{"formula": "Li2CrCl6", "sg": "P312", "xc": "r²SCAN+rVV10", "largest atomic moment [μB]": 2.33, "magnetisation [T]": 0.13, "size of the spin polarisation at Fermi level [%]": 100, "lead of parallel spins over the best other order [meV per magnetic atom]": 36}
{"formula": "CsLiBaH4", "sg": "I4mm", "xc": "r2SCAN", "density [g/cm³]": 3.48, "energy above competing phases [meV/atom]": 52, "cohesive energy [eV/atom]": 2.42}
{"formula": "CaBeAs2", "sg": "P4/nmm", "xc": "r²SCAN+rVV10", "share of sunlight that a flat surface absorbs [%]": 49, "plasmonic quality −ε1/ε2 at 633 nm": 0.00, "reflectance at 633 nm [%]": 49, "transmittance of daylight through a film 10 nm thick [%]": 69, "contrast of the reflectance between polarisations at 633 nm [points]": 30}
{"formula": "KAlTe2", "sg": "C2/c", "xc": "r²SCAN, of the electrons alone, at long wavelengths", "birefringence": 0.139, "refractive index": 2.223}
{"formula": "Li2Ag3H", "sg": "P-3m1", "xc": "optB86b-vdW", "density [g/cm³]": 6.77, "energy above competing phases [meV/atom]": 59, "states at Fermi level [per eV per atom]": 0.20}
{"formula": "AlSnSbO6", "sg": "P312", "xc": "r²SCAN, averaged at 300 K", "mean hole mass [mₑ]": 4.03}
{"formula": "HfBeGe", "sg": "P6_3/mmc", "case": "element: Ge", "xc": "a learned potential, harmonic, on a structure that the potential relaxed and DFT didn't", "lowest optical phonon at Γ (negative if imaginary) by a learned potential [cm⁻¹]": 123, "highest phonon at Γ without the LO shift by a learned potential [cm⁻¹]": 632, "lowest phonon among the waves that double the cell (negative if imaginary) by a learned potential [cm⁻¹]": 75, "most imaginary phonon (negative, or 0 if there is none) by a learned potential [cm⁻¹]": 0, "top of the phonon spectrum by a learned potential [cm⁻¹]": 665, "mean phonon frequency by a learned potential [cm⁻¹]": 287}
{"formula": "PdBe4Zn", "sg": "R3m", "xc": "r2SCAN", "calculated band gap [eV]": 0.0}